Calculated properties

r²SCAN predicts that the point defect Au_Ni (site 2 of 3) in Mn₂Fe₃Pt₂Ni₃ (P4mm) (16.7% Au) (remark: not the ground state) has a N(E) within ~0.4 eV of EF of 0.647 states/eV per atom, a spin polarization near the Fermi level of -52.34 %, a total spin magnetic moment of the cell of 39.54 Bohr magnetons and a maximum site-projected spin moment of 4.068 Bohr magnetons.
rev-vdW-DF2 gives a neutral Sb vacancy (site 1 of 3) in Sr2MgIr3Sb4 (P-4m2) (30-atom cell) a N(E) within ~0.4 eV of EF of 0.558 states/eV per atom.
HISS predicts that the (100) surface of VW₈ (I4/mmm) (4.7 Å film) has a N(E) within ~0.2 eV of EF of 0.597 states/eV per atom.
LDA gives the point defect Al_Cu in chalcopyrite CuBSe₂ (1 in 10) (remark: doubtful: the moment doesn't fit the electron count, so bands are partly filled on this k-mesh) a total spin magnetic moment of the cell of 0.667 Bohr magnetons and a maximum site-projected spin moment of 0.277 Bohr magnetons.
PBEsol gives the point defect V_P× in Ta₅Ni₄P₄ (P1̄) (26-atom cell) a N(E) within ~0.4 eV of EF of 0.535 states/eV per atom.
LMBJ predicts that the point defect Se_S (site 1 of 7) in Cd₄Zn₃S₇ (Imm2) (14.3% Se) has a theoretical largest gap near EF of 2.573 eV and a theoretical energy gap between occupied and unoccupied states of 2.573 eV.
HSE06 predicts that a neutral Sn interstitial in SnZrGe2O7 (C2) (33-atom cell) has a largest host-atom relaxation distance of 1.655 Å.
PBEsol gives the point defect V_N× in Hf₆N₂O (P3̄1m) (27-atom cell, from the pure elements) an energy of formation of 3.57 eV.